Computed values

ordered Ge0.125Si0.875 (Pm), P atom occupying a Si lattice site (PSi) (site 7 of 7), 1 in 28 by GGA-PBE => energy of substitution 0.3 eV
BiSb3Se2Te4 (Cm), neutral Sb on the Se site (SbSe) (6-fold site), 30-atom cell, from the pure elements by PBE+D3(BJ) => formation energy 1.4 eV
Y3AlN4 (11-20) (R-3m), 5.0 Å film by GGA-PBEsol => E_vac − E_VBM 3.1 eV
CaB6 (calcium hexaboride) (Pm-3m), (110) surface, 14.7 Å film by GGA-PBEsol (remark: doubtful: it includes the strain energy of another functional's geometry) => surface energy 3.1 J m⁻²
ZnTe (zinc telluride) (F-43m), neutral vacancy on the Te sublattice (VTe), 32-atom cell, Zn-rich by PBEsol+D3(BJ) (remark: doubtful: it includes the strain energy of another functional's geometry) => formation energy 3.1 eV
Sn2S3Se (Ima2), As substituting for Se, 1 in 4 by HSE (remark: doubtful: the step to a band edge, which was taken from another method's bands, may not hold here) => calculated energy gap between occupied and unoccupied states 0.000 eV
MoPAs (Cm), neutral Mo on the As site (MoAs) (6-fold site), 36-atom cell by GGA-PBEsol => N(E) within ~0.4 eV of EF 0.434 states/eV per atom
ordered Sn0.2Si0.3Ge0.5 (Cm), neutral vacancy on the Si sublattice (VSi) (site 1 of 2), 30-atom cell, from the pure elements by vdW-DF-C09 (remark: doubtful: it includes the strain energy of another functional's geometry) => formation energy 1.8 eV
ordered Ga0.5Al0.5Se0.75S0.25 (P3m1) by vdW-DF2 (remark: doubtful: it includes the strain energy of another functional's geometry) => enthalpy of formation -0.8 eV/atom
Al2SbAs (P-4m2), neutral Sb vacancy, 32-atom cell, from the pure elements by r²SCAN (remark: doubtful: it includes the strain energy of another functional's geometry) => formation energy 3.4 eV
ordered Si0.5Ge0.5 (P-6m2), N atom occupying a Ge lattice site (NGe), under +0.8% of biaxial strain in the (0001) plane, 1 in 18 by r2SCANh (remark: doubtful: the moment doesn't fit the electron count, so bands are partly filled on this k-mesh) => calculated energy gap between occupied and unoccupied states 0.000 eV, net spin magnetic moment per cell 0.750 Bohr magnetons, largest local magnetic moment (spin contribution) 0.157 Bohr magnetons
YMnAl (P4/nmm) by r²SCAN (remark: doubtful: it includes the strain energy of another functional's geometry) => enthalpy of formation -0.3 eV/atom